Calculated properties

1. (0001)-oriented hexagonal La2O3 with a hydroxylated surface carrying 10.0 OH sites per nm², surface O atom (bonded to 2 La, and to Hf of the adsorbate; 0.2 Å below the adsorbate-free surface's top heavy atom) beside the adsorbed product of the step O-Hf(NMe2)3* + H2O → O-Hf(NMe2)2(OH)* + HNMe2 (earlier: Hf(NMe2)4 binds at O-H and loses NMe2 as HNMe2), coverage 0.83 per nm²: r²SCAN on r²SCAN+rVV10 geometries (remark: one of several forms of this termination; the surface is metastable, as it has a lower form; the product may have lower forms) ground-state q_Bader(O) -1.32 e
2. monoclinic ZrO2 [P21/c], fluorine–niobium complex (F_i–Nb_Zr), charge 0: r²SCAN Q_O (Bader, single atom at r = 0.3 Å from the defect centre) -1.27 e, Q_Zr (Bader, single atom at r = 2.0 Å from the defect centre) 2.68 e, average Bader charge of 2 O atoms 2.5 Å from the defect center (lower-valued of 2 types at that distance) -1.33 e, partial charge q from Bader analysis of one O atom 2.5 Å away from the defect center, the higher in signed value of 2 types there -1.26 e, avg. Bader charge (2 O sites, 2.9 Å from defect center) -1.35 e, Q_O (Bader, single atom at r = 3.1 Å from the defect centre) -1.23 e
3. Ti3AlC(001)/a-HfO2/Ti3AlC(001) stack, O atom (bonded to 1 Ti at 1.98 Å and 2 Hf at 2.02 to 2.06 Å; 4.1 Å from the defect's centre; 2.0 Å into the amorphous HfO2 from the electrode's outer plane) at O on C's site (2.0 Å into the electrode from the electrode's outer plane) in a stack: r²SCAN (remark: one small model of the interface; the stack's own moments are left out) q_Bader(O) in the ground state -1.37 e, electron gain Δn at the core-hole site (bands within ~1 eV of EF) -0.02
4. a-Al2O3 functionalized with OH at 7.2 groups/nm², O atom (bonded to P, and to Al of the surface) of intact adsorbed BuPO3H2, coverage 0.45 per nm²: r²SCAN on r²SCAN+rVV10 geometries (remark: one small patch, and a learned potential made the glass; the surface is metastable, as it has a lower form) ground-state q_Bader(O) -1.56 e, atoms-in-molecules (AIM) charge on O with the core vacancy present and its charge counted -0.88 e, screening electrons gained by the adsorbate with the core hole (Bader count, which overstates charge transfer) 0.14
5. low-cristobalite SiO2 (101) facet terminated by single silanols at 4.9/nm², surface O atom (bonded to Si, and to Mn of the adsorbate; accepting an H bond from O; 0.4 Å below the adsorbate-free surface's top heavy atom) beside the adsorbed product of the step O-H* + MnCp2 → O-Mn(C5H5)* + CpH, coverage 0.61 per nm²: r²SCAN on r²SCAN+rVV10 geometries (remark: the product may have lower forms) ground-state q_Bader(O) -1.52 e, atoms-in-molecules (AIM) charge on O with the core vacancy present and its charge counted -0.87 e
6. bare Ru(0001), O atom (bonded to C and Ru, and to Ru of the surface; O-C 1.39 Å, O-Ru 2.08 Å, O-surface Ru 2.04 Å) of intact adsorbed Ru(acac)3, coverage 0.63 per nm²: r²SCAN on r²SCAN+rVV10 geometries (remark: partly dissociated, with a bond stretched by over 18%) ground-state q_Bader(O) -1.02 e, atoms-in-molecules (AIM) charge on O with the core vacancy present and its charge counted -0.69 e, screening electrons gained by the adsorbate with the core hole (Bader count, which overstates charge transfer) 0.83
7. beta-Ga2O3 [C2/m], Li on Ga's site next to N on O's site, charge +3, on the O site with 3 Ga at 1.84 to 1.94 Å and the Ga site with 4 O at 1.84 to 1.87 Å, atom: O with 1 N at 1.24 Å, 1.2 Å from the defect: r²SCAN O Bader charge q (ground state) -0.62 e
8. aminated monoclinic HfO2(001) with 3.8 × 10¹⁴ cm⁻² bridging NH2 and 3.8 × 10¹⁴ cm⁻² bridging OH, O atom (in C6O6W; bonded to C; 3.3 Å above the adsorbate-free surface's top heavy atom; one of 3 alike) of reacted W(CO)6 (turned into C6H2NO6W (with NH2 from the slab, on Hf)), coverage 0.95 per nm²: r²SCAN on r²SCAN+rVV10 geometries (remark: the surface is metastable, as it has a lower form; other products may be lower) ground-state q_Bader(O) -1.15 e, atoms-in-molecules (AIM) charge on O with the core vacancy present and its charge counted -0.69 e, screening electrons gained by the adsorbate with the core hole (Bader count, which overstates charge transfer) 0.13, spread of the O 1s initial-state shifts across like atoms (highest minus lowest) 0.06 eV